| compound | space group | system | method | remark | ²⁹Si HFC A_xx (principal value of smallest magnitude) [MHz] | intermediate-magnitude principal value of the ²⁹Si hyperfine tensor [MHz] | ²⁹Si HF tensor principal value A_ii (largest in magnitude) [MHz] |
|---|---|---|---|---|---|---|---|
| c-Si | - | Au–Fe defect pair (Au_Si–Fe_i), charge +1, spin 1, about Cs symmetry, nucleus: Si with 3 Si at 2.34 to 2.35 Å, 1 Au at 2.48 Å and 1 Fe at 2.85 Å, 2.85 Å from the atom with the most spin | HSE06 | may be spin-contaminated; the isotropic part lacks core polarization | 16.7 | 18.5 | 60.7 |
| β-Si3N4 | - | Hf–O defect pair (HfSi–ON), charge 0, spin 1/2, on the N site with 3 Si at a mean 1.73 Å, about Cs symmetry, nucleus: Si with 4 N at 1.68 to 1.76 Å, 2.95 Å from the atom with the most spin, mean of 2 alike | HSE06 | this charge is never the stable one; the isotropic part lacks core polarization | -1.07 | -1.50 | -11.8 |
| 4H-SiC | P63mc | Ti on Si's site next to interstitial O, 4H polytype, charge +1, spin 1/2, on the quasi-cubic site of Si, about Cs symmetry, nucleus: Si with 4 C at 1.87 to 1.91 Å, 4.75 Å from the atom with the most spin | HSE06 | the isotropic part lacks core polarization | -13.0 | -13.3 | -22.9 |